Simulation summary

compound; space group; method; result
Sr₂FeH₆; Fm3̄m, cubic; DFT-r2SCAN; "decomposition energy per H₂ released 1.26 eV per molecule; first-step weight loss due to H₂ release 0.85 %"
Cu₂NbO₄F; P4/nmm, tetragonal; DFT-r2SCAN; volume 11.8 Å3/atom